Simulation summary

Pd4CuO5 (#84), temperature: 300 by Boltzmann equation in PET-MAD, on a structure that the potential relaxed and DFT didn't → coherence (tunnelling) conductivity normalised to total κL at 300 K (BTE, MLIP force constants) 1.27 %, relative contribution of four-phonon processes to the scattering of heat-carrying modes at 300 K, from the Boltzmann transport equation with a machine-learned potential 8.3 %, thermal-conductivity-weighted median phonon mean free path at 300 K from the BTE with a machine-learning interatomic potential 108.9 nm, BTE-calculated a-axis lattice thermal conductivity κL at T = 300 K using a machine learning potential (MLP) 32.61 W m-1 K-1, MLIP-based phonon thermal conductivity in the b direction at 300 K from Boltzmann transport theory 32.61 W m-1 K-1, κL,c(300 K) from MLIP + phonon BTE 34.22 W m-1 K-1
ordered BeSn0.5Ge0.5As2 (#82), temperature: 300 by Boltzmann equation in PET-MAD, on a structure that the potential relaxed and DFT didn't → coherence (tunnelling) conductivity normalised to total κL at 300 K (BTE, MLIP force constants) 0.25 %, relative contribution of four-phonon processes to the scattering of heat-carrying modes at 300 K, from the Boltzmann transport equation with a machine-learned potential 5.6 %, thermal-conductivity-weighted median phonon mean free path at 300 K from the BTE with a machine-learning interatomic potential 256.7 nm, BTE-calculated a-axis lattice thermal conductivity κL at T = 300 K using a machine learning potential (MLP) 29.34 W m-1 K-1, MLIP-based phonon thermal conductivity in the b direction at 300 K from Boltzmann transport theory 29.34 W m-1 K-1, κL,c(300 K) from MLIP + phonon BTE 25.17 W m-1 K-1